Simulation summary

Q: What does HSE give for BeTa2SiO8 (I-4m2)?
A: The computed least direct gap is 4.90 eV, the density is 7.46 g/cm³ and the energy above competing phases is 70 meV/atom.